Simulation summary

Crystal  Space group  System  Functional  Result
AgSbSe3  No. 12  neutral antimony-site vacancy, 30 atoms/cell  HSEsol  near-Fermi-level density of states (DOS, window half-width ≈ 0.4 eV) 0.325 states/eV per atom
MnNb8 (100)  No. 139  9.7 Å thin film  optB88-vdW  work function φ 3.3 eV
Ni2SrAs2O8  No. 148  neutral arsenic-on-nickel antisite, 52 atoms/cell  r2SCAN  net spin magnetization integrated over the cell 13 Bohr magnetons; maximum local spin moment 1.653 Bohr magnetons
chalcopyrite SnCdAs2  -  substitutional bismuth impurity at the arsenic site, 1 of 16 replaced  r2SCAN  lattice parameter a 6.192 Å; lattice parameter c 12.07 Å; average distance from the dopant site to its 4 nearest neighbors 2.856 Å; lattice volume change on a per-atom basis 1.835 %
Ta3Mo4  I4/mmm  (101) surface, 9.5 Å film  r2SCAN  average nearest-neighbour interatomic distance 2.652 Å; slab thickness d between the centres of the outermost atoms 8.784 Å; minimum nearest-neighbour distance 2.565 Å
Cu2La2O5  No. 55  substitutional vanadium impurity at the lanthanum site, 1 of 8 replaced  HSE06  near-Fermi-level density of states (DOS, window half-width ≈ 0.4 eV) 0.186 states/eV per atom
MnYGeO5  No. 2  neutral manganese-site vacancy (site 1 of 2), 32 atoms/cell  HSE06  theoretical widest band gap in the vicinity of the Fermi level 2.227 eV; theoretical E_gap (HOMO-LUMO) 2.227 eV; net spin magnetization integrated over the cell 3 Bohr magnetons; maximum local spin moment 2.668 Bohr magnetons
Pd5Pt2 (001)  No. 12  6.1 Å thin film  r2SCAN  average nearest-neighbour interatomic distance 2.683 Å; slab thickness d between the centres of the outermost atoms 4.987 Å; minimum nearest-neighbour distance 2.663 Å
KTl2TaSe4  I-42m  -  GW (G₀W₀@r2SCAN)  theoretical widest band gap in the vicinity of the Fermi level 3.123 eV; theoretical E_gap (HOMO-LUMO) 3.123 eV
Au2Ca3Sr4 (010)  No. 12  4.1 Å thin film  PBEsol  surface energy per unit area 0.5 J m⁻²
ZrInN2  P4/nmm  -  HSE06  theoretical VBM–CBM gap 0.0 eV
AgLi3Sr4Te4F4  No. 121  -  PET-MAD-S 1.6 (machine-learned potential)  volume per atom 22 A^3/atom